Simulation summary

[transition-state theory on HSE06-D3(BJ)//r²SCAN+rVV10 with a ωB97M-V cluster correction] otherwise Br-covered Si(001)-2×1, reaction PH3(g) → PH2* + H* (dissociative adsorption) at the two atoms of one dimer (bare Si and bare Si), 2.36 nm² cell (remark: r2SCAN+rVV10 missed its lab check on barriers): log10(rate/s⁻¹) per free site from the gas at 1 Torr, 600 °C = 4.7, log10(rate/s⁻¹) per free site from the gas at 1 Torr, 800 °C = 4.3, log10(rate/s⁻¹) per free site from the gas at 1 Torr, 1000 °C = 4.0, log10 k (s⁻¹) for barrier crossing from the adsorbed state, 400 °C = 5.9, log10 k (s⁻¹) for barrier crossing from the adsorbed state, 600 °C = 7.4, log10 k (s⁻¹) for barrier crossing from the adsorbed state, 800 °C = 8.4
[transition-state theory on rev-vdW-DF2//r²SCAN+rVV10] amorphous SiO2 with 4.1 Si-CH3 per nm², etch step (*O)3Si(CH3) + HF(g) → (*O)2SiF(CH3) + *OH (HF breaking the Si-O back bond), at the Si that starts bonded to O at 1.61, O at 1.64, O at 1.66 and C at 1.84 Å, whose 1.66 Å bond breaks, 1.45 nm² cell (remark: r2SCAN+rVV10 missed its lab check on barriers; may include the release of crowding strain; one patch of a glass that a learned potential made; one site of one small amorphous model): log10(r/s⁻¹) for barrier crossing per vacant site from the gas at 1 Torr and 25 °C = -9.8, log10(r/s⁻¹) for barrier crossing per vacant site from the gas at 1 Torr and 250 °C = -4.5, log10(r/s⁻¹) for barrier crossing per vacant site from the gas at 1 Torr and 600 °C = -1.6, log₁₀ of the surface reaction rate constant k (s⁻¹) from the adsorbed state at 25 °C = -6.6, log₁₀ of the surface reaction rate constant k (s⁻¹) from the adsorbed state at 250 °C = 1.3, log₁₀ of the surface reaction rate constant k (s⁻¹) from the adsorbed state at 600 °C = 5.5
[transition-state theory on ωB97M-V//r²SCAN+rVV10 with a CCSD(T) cluster correction] Si(001)-(2×1)-H surface, reaction Si3H8(g) + H* → Si2H5* + SiH4(g) (exchange with a surface group; the molecule's Si atom gives one of its own H atoms to the leaving group, and takes the surface's) at a surface Ge atom next to Ge, periodic surface cell, 2.36 nm² (remark: not checked against measurements): log10(rate/s⁻¹) per free site from the gas at 1 Torr, 400 °C = -9.8, log10(rate/s⁻¹) per free site from the gas at 1 Torr, 600 °C = -7.3, log10(rate/s⁻¹) per free site from the gas at 1 Torr, 800 °C = -5.7, log10(rate/s⁻¹) per free site from the gas at 1 Torr, 1000 °C = -4.5, log10 k (s⁻¹) for barrier crossing from the adsorbed state, 400 °C = -2.1, log10 k (s⁻¹) for barrier crossing from the adsorbed state, 600 °C = 1.3
[transition-state theory on r²SCAN+rVV10] clean germanium (001) surface with a 2×1 reconstruction, reaction Ge2H6(g) → Ge2H5* + H* (dissociative adsorption) at neighbouring atoms of two dimers in one row (bare Ge and bare Ge), periodic surface cell, 2.56 nm² (remark: this method missed its lab check on barriers): log10(rate/s⁻¹) per free site from the gas at 1 Torr, 300 °C = 2.2, log10(rate/s⁻¹) per free site from the gas at 1 Torr, 400 °C = 2.0, log10(rate/s⁻¹) per free site from the gas at 1 Torr, 500 °C = 1.9, log10 k (s⁻¹) for barrier crossing from the adsorbed state, 300 °C = 8.2, log10 k (s⁻¹) for barrier crossing from the adsorbed state, 400 °C = 8.7, log10 k (s⁻¹) for barrier crossing from the adsorbed state, 500 °C = 9.0
[transition-state theory on HSE06-D3(BJ)//r²SCAN+rVV10 with a ωB97M-V cluster correction] β-Si3N4(0001) with 6.0 × 10¹⁴ F/cm² and 6.0 × 10¹⁴ NH/cm², etch step (*N)2(*NH)SiF + CHF3(g) → (*N)2SiF2···*NH(CHF2) (CHF3 adding across the Si-N back bond (to *NH)), supercell cross-section 1.50 nm² (remark: r2SCAN+rVV10 missed its lab check on barriers): log10(r/s⁻¹) for barrier crossing per vacant site from the gas at 1 Torr and 25 °C = -64.2, log10(r/s⁻¹) for barrier crossing per vacant site from the gas at 1 Torr and 250 °C = -36.6, log10(r/s⁻¹) for barrier crossing per vacant site from the gas at 1 Torr and 600 °C = -21.7, log₁₀ of the surface reaction rate constant k (s⁻¹) from the adsorbed state at 25 °C = -56.5, log₁₀ of the surface reaction rate constant k (s⁻¹) from the adsorbed state at 250 °C = -27.7